Calculated properties

At the DFT (r2SCAN) level, silver on the indium site (Ag<sub>In</sub>) in bixbyite In<sub>2</sub>O<sub>3</sub> (space group Ia-3, #206) (C2 site of the In sublattice, no net charge) shows a distance between Ag and its 2 nearest O neighbours of 2.01 Å, a harmonic silver–oxygen stretch constant for the 2 closest oxygen atoms of 11.1 eV/Å², an interatomic distance r(Ag–O) to the 3rd through 4th closest O atoms of 2.13 Å, an Ag–O stretching force constant for the 3rd to 4th nearest O atoms of 4.7 eV/Å², a silver–oxygen separation for the 5th to 6th closest neighbouring oxygen atoms of 2.53 Å and a radial spring constant between silver and the 5th to 6th closest oxygen atoms of 0.7 eV/Å².